zero-bias MIM junction of FE Hf<sub>0.5</sub>Zr<sub>0.5</sub>O<sub>2</sub>(001) (Pca2_1) with Mo(110) on both sides, 8 cation planes thick, ordered alloy, bcc Mo strained to fit the film, abrupt single-domain model, polarization counted from cubic fluorite, with 1 O added for each outermost cation at its top interface, polarized toward the top interface, at the interface that the polarization points away from
functional: r2SCAN+rVV10
remark: not checked against measurements
areal density of contacts from the film's Hf to the electrode's Mo: 12.6 per nm²
shortest length of contacts from the film's Hf to the electrode's Mo: 2.94 Å
mean length of contacts from the film's Hf to the electrode's Mo: 3.41 Å